Compound & Functional & Remark & Mo-Br distance in the transition state (breaking bond) [Å] & Br-Si distance in the transition state (forming bond) [Å] & Magnitude of the transition state's imaginary frequency (rigid slab) [cm-1] & Net Bader charge on the adsorbate in the transition state [e] & Zero-point correction to the forward barrier [eV] \\
\hline
Langmuir–Hinshelwood step MoO$_2$Br$_2$* + Si(CH$_3$)$_3$* → MoO$_2$Br* + SiBr(CH$_3$)$_3$* on Mo(110) & rev-vdW-DF2 & the saddle is only one stage's, and another may be higher; DFT didn't follow the whole path & 3.86 & 2.32 & 31 & -1.87 & 0.04 \\